Crystal & Symmetry & Functional & Remark & Alloy formation enthalpy from the P6/mmm parent compounds LaNi$_3$Cu$_2$ and LaCo$_3$Cu$_2$ [meV atom⁻¹] \\
\hline
La2Co5NiCu4 & Cmmm & WC & doubtful: it includes the strain energy of another functional's geometry & 20.49 \\